Simulation summary

[DFT-PBEsol] Cs2HgTe2 (C2/m): average distance from the Te site to the atoms in its nearest-neighbour shell = 2.616 Å
[HSE06+D3] C16H12Te2 (P21/c): average distance from the Te site to the atoms in its nearest-neighbour shell = 2.055 Å